We ran HSE on Hf2SnSe6 (C2/m) and found that its calculated electronic band gap is 0.99 eV.

We ran HSE on TiV2CN2 (I4/mmm, No. 139) and found that its calculated electronic band gap is 0.00 eV.

When Ti3Cu2In3 (P-62m) (+0.8% biaxial strain in the (0001) plane) is calculated with HSE, the calculated electronic band gap is 0.00 eV.

When CH3N3O2Se (P-1, No. 2) is calculated with HSE06+D3(BJ), the calculated electronic band gap is 4.94 eV.

When Sr2PdAl (R3m, No. 160) is calculated with N12, the calculated electronic band gap is 0.00 eV.

We ran HSE on SrCuInS3 (Cmcm, No. 63) (-1% uniaxial strain parallel to [001]) and found that its calculated electronic band gap is 1.60 eV.

When ZrPdAg (I4mm) is calculated with HSE, the calculated electronic band gap is 0.00 eV.

We ran M11 on Mg3BN3 (P4/mmm, No. 123) (+1.5% (100) biaxial strain) and found that its calculated electronic band gap is 6.23 eV.

When C10H10Cl2CdN6O2 (P-1, No. 2) (+2.4% (001) biaxial strain) is calculated with r2SCANh, the calculated electronic band gap is 3.72 eV.

We ran GGA-PBEsol on Ba4Ta2O9 (P63/m) (-1.2% uniaxial strain along [1-100]) and found that its calculated electronic band gap is 4.12 eV.

We ran r²SCAN on Pb2VO4 (I4/mmm, No. 139) and found that its calculated electronic band gap is 0.00 eV.

When InGa3Al3As7 (R3m) is calculated with LDA, the calculated electronic band gap is 0.37 eV.

When PdInSn (R3m, No. 160) (keeping the AgInSn lattice) is calculated with r²SCAN, the calculated electronic band gap is 0.00 eV.

When CBr4 (I-42m) is calculated with LDA, the calculated electronic band gap is 2.82 eV.

We ran MS-B86bl on TaPtSe3Te (Cm, No. 8) (+2% (100) biaxial strain) and found that its calculated electronic band gap is 0.00 eV.

When Zr4AsSe5 (C2/m, No. 12) is calculated with HSE, the calculated electronic band gap is 0.00 eV.